Computed values

Crystal  Space group  Theory  Remark  Energy of formation [eV per atom]
SnGe6C  Cm  DFT (PBEsol)  -  0.3
Ca3AsF3  P21/m  DFT-LDA  -  -3.0
Zr3NiAuCuAl3  P-6  AM05  doubtful: it includes the strain energy of another functional's geometry  -0.6
C2BiSbO6  R3m  r2SCAN+D3(BJ)  -  -1.3
Zr2Ti2SnSb  I4mm  r2SCAN+SOC  -  -0.6
SnGe5Si2  Pmm2  SCAN  doubtful: it includes the strain energy of another functional's geometry  0.1
YAl2GaN4  Pmm2  r2SCAN+D3(BJ)  doubtful: it includes the strain energy of another functional's geometry  -1.3
YAu2Al3  P6/mmm  HSE06 hybrid DFT  doubtful: it includes the strain energy of another functional's geometry  -0.6